Calculated properties

crystal & space group & system & method & result \\
\hline
GeSi & R-3m & - & r2SCAN & LTC in the direction of easiest heat flow at 300 K from the phonon Boltzmann equation at the r2SCAN level 71.29 W/mK; r2SCAN gain in phonon thermal conductivity at 300 K with all elements monoisotopic 14.6 % \\
tetragonal AlGaGeN$_4$Zn & I-4 & temperature: 300 & r2SCAN & LTC in the direction of easiest heat flow at 300 K from the phonon Boltzmann equation at the r2SCAN level 74.73 W/mK; κ$_L$ (avg., isotopically pure, 300 K, r2SCAN-BTE) 76.58 W/mK; r2SCAN BTE 4ph share of heat-carrying phonon scattering at T = 300 K 2.6 %; phonon mean free path at which the normalized cumulative κ$_L$ reaches 0.5 (BTE with r2SCAN, T = 300 K) 410.7 nm; phononic thermal conductivity κ$_{ph}$ parallel to the crystallographic a axis at 300 K from the BTE at the r2SCAN level 68.28 W/mK; phonon thermal conductivity along b at 300 K from r²SCAN Boltzmann transport calculations 68.28 W/mK \\
trigonal AlAsGe$_2$Si$_2$ & P3m1 & temperature: 300 & r2SCAN & LTC in the direction of easiest heat flow at 300 K from the phonon Boltzmann equation at the r2SCAN level 89.41 W/mK; κ$_L$ (avg., isotopically pure, 300 K, r2SCAN-BTE) 99.16 W/mK; r2SCAN BTE 4ph share of heat-carrying phonon scattering at T = 300 K 12.7 %; phonon mean free path at which the normalized cumulative κ$_L$ reaches 0.5 (BTE with r2SCAN, T = 300 K) 603.9 nm; phononic thermal conductivity κ$_{ph}$ parallel to the crystallographic a axis at 300 K from the BTE at the r2SCAN level 89.41 W/mK; phonon thermal conductivity along b at 300 K from r²SCAN Boltzmann transport calculations 89.41 W/mK \\
triclinic O$_{11}$Sn$_4$W & P-1 & - & r2SCAN & LTC in the direction of easiest heat flow at 300 K from the phonon Boltzmann equation at the r2SCAN level 15.53 W/mK \\
cubic CdTe$_2$ & Pa-3 & temperature: 300 & r2SCAN & LTC in the direction of easiest heat flow at 300 K from the phonon Boltzmann equation at the r2SCAN level 0.71 W/mK; κ$_L$ (avg., isotopically pure, 300 K, r2SCAN-BTE) 0.71 W/mK; r2SCAN BTE 4ph share of heat-carrying phonon scattering at T = 300 K 14.0 %; phonon mean free path at which the normalized cumulative κ$_L$ reaches 0.5 (BTE with r2SCAN, T = 300 K) 13.6 nm; phononic thermal conductivity κ$_{ph}$ parallel to the crystallographic a axis at 300 K from the BTE at the r2SCAN level 0.71 W/mK; phonon thermal conductivity along b at 300 K from r²SCAN Boltzmann transport calculations 0.71 W/mK \\
Li3Be3As2P & Cmcm & - & r2SCAN & LTC in the direction of easiest heat flow at 300 K from the phonon Boltzmann equation at the r2SCAN level 3.79 W/mK \\
tetragonal In$_2$MgP$_4$Sn & I-42m & temperature: 300 & r2SCAN+rVV10 & LTC in the direction of easiest heat flow at 300 K from the phonon Boltzmann equation at the r2SCAN level 25.32 W/mK; κ$_L$ (avg., isotopically pure, 300 K, r2SCAN-BTE) 26.01 W/mK; r2SCAN BTE 4ph share of heat-carrying phonon scattering at T = 300 K 17.4 %; phonon mean free path at which the normalized cumulative κ$_L$ reaches 0.5 (BTE with r2SCAN, T = 300 K) 394.0 nm; phononic thermal conductivity κ$_{ph}$ parallel to the crystallographic a axis at 300 K from the BTE at the r2SCAN level 25.02 W/mK; phonon thermal conductivity along b at 300 K from r²SCAN Boltzmann transport calculations 25.02 W/mK \\
tetragonal ordered MgSe$_{0.5}$S$_{0.5}$ & P-4m2 & - & r2SCAN & LTC in the direction of easiest heat flow at 300 K from the phonon Boltzmann equation at the r2SCAN level 22.08 W/mK \\
monoclinic AuSbTe & C2/c & temperature: 300 & r2SCAN+rVV10 & LTC in the direction of easiest heat flow at 300 K from the phonon Boltzmann equation at the r2SCAN level 3.28 W/mK; κ$_L$ (avg., isotopically pure, 300 K, r2SCAN-BTE) 2.33 W/mK; r2SCAN BTE 4ph share of heat-carrying phonon scattering at T = 300 K 12.5 %; phonon mean free path at which the normalized cumulative κ$_L$ reaches 0.5 (BTE with r2SCAN, T = 300 K) 37.1 nm; phononic thermal conductivity κ$_{ph}$ parallel to the crystallographic a axis at 300 K from the BTE at the r2SCAN level 2.64 W/mK; phonon thermal conductivity along b at 300 K from r²SCAN Boltzmann transport calculations 1.25 W/mK \\
tetragonal Ga$_2$N$_4$SiZn & I-42m & temperature: 300 & r2SCAN+rVV10 & LTC in the direction of easiest heat flow at 300 K from the phonon Boltzmann equation at the r2SCAN level 79.16 W/mK; κ$_L$ (avg., isotopically pure, 300 K, r2SCAN-BTE) 85.52 W/mK; r2SCAN BTE 4ph share of heat-carrying phonon scattering at T = 300 K 3.1 %; phonon mean free path at which the normalized cumulative κ$_L$ reaches 0.5 (BTE with r2SCAN, T = 300 K) 436.5 nm; phononic thermal conductivity κ$_{ph}$ parallel to the crystallographic a axis at 300 K from the BTE at the r2SCAN level 79.16 W/mK; phonon thermal conductivity along b at 300 K from r²SCAN Boltzmann transport calculations 79.16 W/mK \\
trigonal AsMg$_3$Sb & P3m1 & temperature: 300 & r2SCAN+rVV10 & LTC in the direction of easiest heat flow at 300 K from the phonon Boltzmann equation at the r2SCAN level 1.25 W/mK; κ$_L$ (avg., isotopically pure, 300 K, r2SCAN-BTE) 1.15 W/mK; r2SCAN BTE 4ph share of heat-carrying phonon scattering at T = 300 K 21.0 %; phonon mean free path at which the normalized cumulative κ$_L$ reaches 0.5 (BTE with r2SCAN, T = 300 K) 6.8 nm; phononic thermal conductivity κ$_{ph}$ parallel to the crystallographic a axis at 300 K from the BTE at the r2SCAN level 1.09 W/mK; phonon thermal conductivity along b at 300 K from r²SCAN Boltzmann transport calculations 1.09 W/mK \\
tetragonal CuGaHg$_2$S$_4$ & I-4 & - & r2SCAN & LTC in the direction of easiest heat flow at 300 K from the phonon Boltzmann equation at the r2SCAN level 0.93 W/mK \\